Calculated properties

VGeO4 (space group I-4, tetragonal), v_Ge^0 center, 30-atom cell / r2SCAN+D3(BJ) / computed widest DOS gap near the Fermi level E_F: 2.753 eV / computed energy of the lowest unoccupied state relative to the highest occupied state: 0.916 eV
Mg2CdHgTe4 (space group I-4), As substituting for Te, 1 in 16 / r2SCAN+D3(BJ) / computed widest DOS gap near the Fermi level E_F: 1.520 eV / computed energy of the lowest unoccupied state relative to the highest occupied state: 0.000 eV